DFT results

compound & case & theory & aluminum–bromine distance for the bond that the reaction forms [Å] & Mayer bond order of the new Al–Br bond made by the reaction \\
\hline
intermediate of the gas-phase ligand exchange MoO2Br2 + Al(N(CH3)2)3 → MoO2(N(CH3)2)Br + Al(N(CH3)2)2Br & singlet state, old and new bonds both present & ωB97X-D3(BJ) & 2.40 & 0.66 \\
the product complex of the gas-phase ligand exchange BBr3 + AlH(CH3)2 → BHBr2 + Al(CH3)2Br & singlet & ωB97X-D3(BJ) & 2.46 & 0.59 \\